Simulation summary

crystal & symmetry & case & method & remark & work function [eV] & expt. \\
\hline
WMoS3Se & - & As on the S site (As_S) (site 2 of 3) in a sheet, 8.33% As & r²SCAN & doubtful & 5.64 & - \\
CaCuIn(10-10) & P-62m & 12.7 Å film & HSE & - & 2.82 & - \\
Mg2LaZn4(100) & I4/mmm & 3.5 Å film & r2SCAN+SOC & - & 3.92 & - \\
TiRuAgAl & I-4m2 & (100) surface, 3.7 Å film & GGA-PBEsol & - & 3.85 & - \\
ScRhPtZn(110) & F-43m & 4.4 Å film & vdW-DF2 & - & 4.32 & - \\
Al(001) & P4132 & 10.4 Å film & GGA-PBEsol & - & 4.08 & Al (fcc, Fm-3m): work function 4.41 eV ((001) face) \\
Au5CuSn6(10-10) & P-31m & 6.4 Å film & optPBE-vdW & - & 4.57 & - \\
MgCu2Zn4(10-11) & R-3m & 10.8 Å film & BEEF-vdW & doubtful: the cells may differ in a second way, such as a distortion that only some of them made, so their differences needn't come from the stated change & 4.34 & - \\
ZrPtSi2 & Cmcm & (001) surface, 9.8 Å film & r²SCAN & - & 4.46 & - \\
Nb2CrRuN2(110) & P4mm & 4.3 Å film & r²SCAN & - & 3.93 & - \\
Hf2TaSe6 & C2/m & atomically thin sheet, 1 layer & r2SCAN+D3(BJ) & doubtful & 4.99 & - \\
CaMgIn & Pnma & (001) surface, 8.7 Å film & AM05 & - & 2.42 & - \\
HfZrS2Te2 & Cm & sheet, 2 layers & LDA & - & 5.26 & - \\
La3NTeSe(010) & P21/m & 8.4 Å film & SCAN+rVV10 & - & 2.90 & - \\
WSi & - & (101)-oriented film, about 11 Å thick & HSE & - & 4.80 & - \\
Pt3TeS2Se3 & - & As substituting for Se (site 3 of 3) in a sheet, 1 in 9 & r2SCAN+SOC & doubtful & 5.29 & - \\
Nb & P63/mmc & (10-10) surface, 4.7 Å film & vdW-DF3-opt1 & - & 4.11 & Nb (Im-3m): work function 4.01 eV (wire, thermionic emission) \\
La2RhPtP2(11-20) & P-6m2 & 4.1 Å film & r²SCAN & - & 3.55 & - \\
La3Ni2Ge2(100) & Immm & 6.4 Å film & HSE & - & 2.86 & - \\
HfRu2Ge(110) & Fm-3m & 8.8 Å film & r2SCAN+SOC & - & 4.20 & - \\
BaIn2Ga & Amm2 & (010) surface, 5.0 Å film & HSEsol & - & 3.37 & - \\
LaZnAs2 & - & (100) film, about 8 Å thick (on the ordered crystal's own axes), with Cd for the outermost Zn & vdW-DF-cx & - & 4.09 & - \\
Au3Ag4 & - & (001)-oriented film, about 12 Å thick, with Cd for the outermost Ag & r²SCAN & - & 4.26 & - \\
Mo4Cr(110) & I4/m & 14.6 Å film & HISS & - & 3.89 & - \\
Cs3PtO4 & I4/mmm & (100) surface, 13.5 Å film & r²SCAN & - & 4.19 & - \\
MgYAuAg & - & (110) film, about 7 Å thick, with Cu for the outermost Ag & HSE & - & 3.13 & - \\
In3GaAlSb5(100) & Imm2 & 6.8 Å film & GGA-PBEsol & doubtful & 4.61 & - \\
Rh3Sn(10-10) & P63/mmc & 14.5 Å film & GGA-PBEsol & - & 4.71 & - \\
Si7C(100) & I-42m & 12.9 Å film & LDA & - & 4.89 & - \\
Nb2IrCo3 & P63/mmc & (10-10) surface, 8.2 Å film & r²SCAN & - & 4.23 & - \\
PdAuIn2(10-10) & P-3m1 & 10.9 Å film & GGA-PBEsol & - & 3.98 & - \\
Au3Sn4 & - & (100)-oriented film, about 8 Å thick (on the ordered crystal's own axes), with Ge for the outermost Sn & HSE & doubtful & 4.38 & - \\